Computed values

ordered CdTe0.8Se0.2 (R3m); r²SCAN+rVV10; shear modulus G 14 GPa; Young's modulus (Y) 37 GPa